DFT results

Q: What does r2SCAN give for a Ga atom (with a share of the trapped electrons; neighbours O at 1.82, 1.95 and 2.02 Å; nearest metal Ga at 2.49 Å; 2.31 Å from the defect) at an O vacancy holding one H (charge -1; as H on metal; the missing O was bonded to 2 In and 2 Ga; nearest metals In at 1.9 Å, Ga at 2.1 Å, In at 2.2 Å, Ga at 2.3 Å and Ga at 3.4 Å) in amorphous In-Ga oxide (In:Ga = 2:1) (remark: a learned potential made the glass; it may ionize in a larger cell; metals trap two of the electrons, and in HSE06 such forms are almost never as stable as charge +1; includes a lasting rearrangement of the glass)?
A: The gain of s electrons in the atom's sphere (relative to the same atom without the defect) is 0.19.

Q: What does ωB97X-V give for the gas-phase oxidative-addition TS for Ru(C6H6) + CH4 → RuH(C6H6)(CH3) (elementary reaction 1 of 2 in the spin-singlet route) (remark: spin-contaminated)?
A: The C-H distance (bond that the reaction breaks) is 1.13 Å, the C-H Mayer bond order (bond that the reaction breaks) is 0.88, the Ru-C distance (bond that the reaction forms) is 2.71 Å, the Ru-C Mayer bond order (bond that the reaction forms) is 0.17, the Ru-H distance (bond that the reaction forms) is 2.00 Å and the Ru-H Mayer bond order (bond that the reaction forms) is 0.14.

Task: estimate the r2SCAN result for an In atom (bonded to 6 O; 3.90 Å from the defect) at interstitial H (charge +1; as a hydroxyl; nearest metals In at 2.7 Å, Zn at 2.9 Å, In at 3.0 Å, Zn at 3.0 Å and In at 3.0 Å) in amorphous In-Ga-Zn oxide (In:Ga:Zn = 2:2:1) (remark: such values missed their lab check, which had only other elements; a learned potential made the glass; includes a lasting rearrangement of the glass; the sign means little, as η is near 1).
Answer: quadrupole coupling C_Q of ¹¹⁵In 213 MHz and field-gradient asymmetry η 0.91

Q: What does r2SCAN-D4//ωB97X-D3(BJ) give for the gas-phase dissociative ionization e⁻ + SbMe2(NEt2) → SbMe(NEt2)⁺ + CH3 + 2 e⁻ (remark: not checked against measurements)?
A: The thermochemical threshold energy at 0 K is 8.40 eV.

Q: What does TASK on r2SCAN geometries give for heavily cerium-doped ZnO (P63mc, 2.78% of the zinc replaced, 1.2×10²¹ dopant atoms/cm³) (periodic neutral doping, host r2SCAN lattice, single mirror plane at the site, without spin-orbit coupling) (remark: not checked against measurements; another form is close in energy, and other methods may prefer it)?
A: The mean energy of the second-lowest majority-spin Ce f level in the conduction band (above the valence band edge) is 4.13 eV, the bottom of the second-lowest majority-spin Ce f level in the conduction band (above the valence band edge) is 3.64 eV, the top of the second-lowest majority-spin Ce f level in the conduction band (above the valence band edge) is 4.61 eV, the filling of the second-lowest majority-spin Ce f level in the conduction band is 0.0 % and the share on Ce of the second-lowest majority-spin Ce f level in the conduction band is 88 %.

Q: What does optB88-vdW//rev-vdW-DF2 give for AlH(CH3)2 adsorbed on Al/Co-terminated CoAl(110) precovered with 3.3 PF3 per nm² (0.91 nm² cell) (remark: the same calculation in rev-vdW-DF2 missed its lab check on clean surfaces; a pose with a barely broken bond is lower; an adsorbed state may be short-lived; only a state on top of the layer, and a chemisorbed one may have been missed; it may split as it lands)?
A: The adsorption energy (negative if bound) is -0.53 eV.

Task: estimate the r2SCAN on HSE06 geometries result for the Li_Al-Ti_Al complex in w-aluminium nitride (charge -2, spin 1/2, about Cs symmetry, nucleus: Ti with 4 N at 1.86 to 2.16 Å, part of the defect and with the most spin) (remark: transition-metal guests' couplings missed their lab check; the orbital term is left out, and may be large; in a test radical the isotropic part was over 25% off the all-electron value).
Answer: axial ⁴⁷Ti hyperfine coupling b (A∥ = a + 2b) 14.4 MHz

Task: estimate the r2SCAN result for the Co-containing symmetric tilt CSL boundary Σ13 (510)[001] in fcc-Cu (substitutional (Cu replaced), solute loading 1.02 atoms per nm²).
Answer: Bader charge of the Co solute 0.32 e and magnetic moment of the Co solute 2.00 μB

Q: What does r2SCAN give for La on Hf's site next to interstitial H in HfO2 (Pca21) (charge -2, C1 symmetry, local vibrational mode: the 3rd highest of 3)?
A: The isotope shift of the harmonic wavenumber (D in place of the defect's H) is -299.2 cm-1, the harmonic H/D wavenumber ratio (D in place of the defect's H) is 1.350 and the isotope shift of the harmonic wavenumber (¹⁸O in place of ¹⁶O at an O 2.21 Å from the defect's H) is -1.9 cm-1.

Task: estimate the rev-vdW-DF2 result for an ordered monolayer of the thiol C12H23F3S (R-SH → RS* + ½ H2, R = 12,12,12-trifluorododecyl) on pristine Rh(111) (remark: this kind of calculation missed its lab check).
Answer: packing density with the lowest energy per molecule (out of 3.22, 4.02 and 4.6) 4.02 molecules/nm²

Task: estimate the r2SCAN result for Br interstitial migration in palladium (Fm-3m) (highest-energy transition state of 3D migration, Br neighboring 6 Pd, host Pd off-site) (remark: run without spin, though r2SCAN would give the crystal moments).
Answer: vibrational energy ħω of Br in the fixed host (lower of two modes across the path) 18 meV and vibrational energy ħω of Br in the fixed host (higher of two modes across the path) 41 meV

Task: estimate the r2SCAN+rVV10 result for lithium-doped Hf0.5Zr0.5O2 in the polar Pca2_1 phase, Li on 6.25% of cation sites with compensating V_O on 4.69% of O sites (zero stress, one Hf15Zr15Li2O61 special quasirandom structure (SQS)) (remark: not checked against measurements; the polar phase is strongly distorted).
Answer: mean optical permittivity 4.71

Task: estimate the r2SCAN on HSE06 geometries result for Sn on Si's site next to Sn on Si's site in α-quartz SiO2 (P3221) (charge -1, spin 1/2, about C1 symmetry, nucleus: O with 2 Sn at 1.97 to 2.03 Å, with the most spin) (remark: a lower, rearranged state exists; in a test radical the isotropic part was over 25% off the all-electron value).
Answer: isotropic ¹⁷O hyperfine coupling a -120 MHz and axial ¹⁷O hyperfine coupling b (A∥ = a + 2b) -59.1 MHz

Task: estimate the r2SCAN+rVV10 result for a surface O atom (bonded to 2 H and Zn; donating an H bond to O; 0.6 Å above the adsorbate-free surface's top heavy atom) beside intact adsorbed BCl3 on hydroxylated wurtzite ZnO(0001), with 5.6 bridging OH per nm² (coverage 0.92 per nm²) (remark: the slab has an unscreened polarization field; at best metastable, as a reacted form is lower; a bond of the surface opens).
Answer: shortest bond length O-H 0.96 Å, longest bond length O-H 1.05 Å, bond length O-Zn 2.01 Å and hydrogen-bond length from H to its acceptor (donated to O) 1.43 Å

Task: estimate the DD-RSH-CAM result for Ti on Zn's site in MgZn3Se4 (P-43m) (an ordered alloy).
Answer: distance from the Ti atom to its nearest neighbour, Se (charge +2) 2.39 Å, displacement of the Ti atom from the lattice site (charge +2) 0.01 Å, distance from the Ti atom to its nearest neighbour, Se (charge +1) 2.47 Å, displacement of the Ti atom from the lattice site (charge +1) 0.01 Å, distance from the Ti atom to its nearest neighbour, Se (charge 0) 2.58 Å and displacement of the Ti atom from the lattice site (charge 0) 0.00 Å

Task: estimate the RPBE result for Al lattice diffusion in face-centred cubic Ir (remark: the same calculation in r2SCAN missed its lab check).
Answer: energy of the substitutional Al above the most stable state of Al there 0.00 eV and energy of the pair of substitutional Al and a vacancy on Ir sites above the most stable state of Al there 1.52 eV